DFT results

crystal & space group & functional & result \\
\hline
C11H13N5O6 & P-1 & r2SCAN+rVV10 & formation energy -0.19 eV per atom \\
HgAl2S4 & Fd-3m & DFT (r2SCAN) & electrons per atom (filled shells, Hg 5d) 9.9; band centre from the valence band top (filled shells, Hg 5d) -6.28 eV; electrons per atom (filled shells, Al 3p) 1.7; electrons per atom (filled shells, S 3p) 4.8; band centre from the valence band top (filled shells, S 3p) -2.57 eV \\
InTl$_{2}$P$_{2}$S$_{7}$ & C2/m & r2SCAN+rVV10 shifted to the HSE06 gap & refractive index at long wavelengths 2.47; electronic permittivity 6.09; refractive index at 589 nm 2.63; birefringence at long wavelengths 0.132; birefringence at 589 nm 0.161; onset of direct absorption at 1 per μm 2.72 eV \\
PdMgSc & P-62m & DFT (r2SCAN) & shear modulus 16.6 GPa; Young's modulus 46.9 GPa; Poisson ratio 0.41; density 5.07 g/cm³; hydrostatic bulk modulus 86.2 GPa; universal anisotropy index 0.72 \\
Pt$_{7}$Ca$_{10}$Si$_{3}$ & P6$_{3}$/mcm & DFT (r2SCAN) & absorption of a small sphere in water (400 to 700 nm) 26 μm²/μm³; absorption of a small sphere in water (700 to 1350 nm) 4.9 μm²/μm³ \\
FrNH$_{2}$ & P2$_{1}$/m & DFT (r2SCAN) & hole mass (at 18° from c) 1.4 m_e; hole mass (at 18° from the normal to the bc plane) 1.7 m_e; hole mass (along b) 2.8 m_e \\
TiLiRbSe$_{3}$ & C2/c & hybrid DFT (HSE06) & calculated band gap 1.58 eV \\
RaAlH5 & Pna21 & DFT (r2SCAN) & volume 12.5 Å³ per atom \\